DFT results

Compound & Case & Theory & Remark & Zr 3d5/2 core-level binding energy (CLBE, from the surface's pre-adsorption vacuum level, aligned to one measured peak) [eV] \\
\hline
(-111)-oriented monoclinic ZrO₂ after surface hydroxylation (4.5 × 10¹⁴ OH/cm² in bridging sites) & surface Zr atom (bonded to 6 O and H; 1.3 Å below the adsorbate-free surface's top heavy atom) beside reacted B2H6 (rearranged), surface coverage 0.75 nm⁻² & HSE06 ΔSCF on r2SCAN+rVV10 geometries & its lab check passed, but had no case like this; its calibration, in a metal, may not carry over; other products may be lower; less sure for a transition metal in a compound & 186.57 \\